Q: What does ωB97M-V/SMD//B3LYP-D4 with no outer waters give for [Hf(C6H4NO2)(OH)3(H2O)2](aq) (capped octahedral, singlet, ligand bound by 1 carboxyl O and 1 ring N; ligand, in any protonation state: picolinate)?
A: The Wiberg bond index (WBI) for Hf–O(carboxyl) is 0.44, the Wiberg bond order between hafnium and the coordinated ring nitrogen is 0.32, the smallest Wiberg bond order among the Hf–OH bonds is 0.74, the maximum hafnium–hydroxide bond order (Wiberg) is 0.78, the smallest Hf–O(water) Wiberg bond index (WBI) is 0.29 and the maximum Hf–OH₂ Wiberg bond index is 0.30.